Computed values

With HSE06+D3, we obtain for Pb7MgTi12O32 [No. 8] a net magnetic moment of 0.00 μB/atom. Calculations on Th4Pd15Tl [No. 83] with DFT-r2SCAN yield a net magnetic moment of 0.00 μB/atom.